DFT results

r2SCAN predicts that gallium arsenide (space group F$\bar{4}$3m) (under uniaxial compression along [111], all other stress components relaxed) (remark: past the first instability in r2SCAN) has a length of the most stretched Ga–As bond at 20% compressive strain of 2.471 Å, a length of the most stretched Ga–As bond at 22% compressive strain of 2.486 Å and a length of the most stretched Ga–As bond at 24% compressive strain of 2.510 Å.